According to r²SCAN+U, V2SiO6 (space group P42/mnm) has a density of 4.59 g/cm³ and an energy above competing phases of 61 meV/atom.